Within PET-MAD-S 1.6 (machine-learned potential), ordered CaAgAl0.5Ga2.5 [Amm2] is found to have a vt (polycrystal) of 2.104 km s⁻¹ and a θD from elastic constants of 257.3 K.
Within HSE06, the (101) surface of scheelite-type CaMoO4 [I41/a] (14.2 Å film) is found to have a surface energy γ of 0.5 J/m2.